Computed values

According to PBE+U, scheelite-type BaWO4 (I41/a) has a volume of 17 Å³/atom.